Simulation summary

| Crystal | Case | Theory | Remark | ¹⁷O quadrupolar coupling constant C_Q [MHz] | Asymmetry parameter η of the electric field gradient tensor |
|---|---|---|---|---|---|
| amorphous form of InGaZnO₄ | O atom (bonded to 3 In and 1 Ga; 3.80 Å from the defect) at interstitial H (charge -1; as a hydroxyl; nearest metals Zn at 2.4 Å, Zn at 2.5 Å, In at 2.6 Å, Zn at 3.0 Å and Ga at 3.4 Å) | DFT (r2SCAN) | such values missed their lab check; a learned potential made the glass; metals trap two of the electrons, and in HSE06 such forms are almost never as stable as charge +1 | 3.70 | 0.81 |
| indium zinc oxide (amorphous, 1 In per 1 Zn) | O atom (bonded to 3 In and 1 Zn; 2.56 Å from the defect) at an O vacancy (charge 0; the missing O was bonded to 4 In; nearest metals In at 1.7 Å, In at 2.2 Å, In at 2.3 Å, In at 2.6 Å and Zn at 3.1 Å) | DFT (r2SCAN) | such values missed their lab check; a learned potential made the glass; includes a lasting rearrangement of the glass | 2.79 | 0.72 |
| amorphous In-Ga-Zn oxide (In:Ga:Zn = 2:1:1) | O atom (bonded to 2 In and 1 Ga; 3.58 Å from the defect) at an O vacancy (charge +2; the missing O was bonded to 1 In, 1 Ga and 2 Zn; nearest metals Zn at 1.9 Å, Ga at 2.0 Å, In at 2.0 Å, Zn at 2.7 Å and Zn at 3.7 Å) | DFT (r2SCAN) | such values missed their lab check; a learned potential made the glass; includes a lasting rearrangement of the glass | 3.21 | 0.52 |